Simulation summary

| Compound | Space group | System | Method | Result |
|---|---|---|---|---|
| Y₄Zr₃O₁₂ | P1̄ | - | DFT-HSE06 | lattice parameter a 6.298 Å; cell length b 6.353 Å; c-axis length 6.544 Å |
| SrMg₂Sb₂O₈ | P3̄ | - | DFT-PBEsol | V/N 17.3 A^3/atom |
| Ta5NbN3 | R3 | neutral N vacancy, 36-atom cell, from the pure elements | PET-OMat-S (machine-learned potential) | defect formation enthalpy ΔHf 2.34 eV |
| GaAlB2As4 | Amm2 | In substituting for Al, 1 in 4 | DFT-HSE06 | calculated largest spacing between adjacent energy levels near the Fermi level 1.280 eV; calculated energy gap between occupied and unoccupied states 1.280 eV |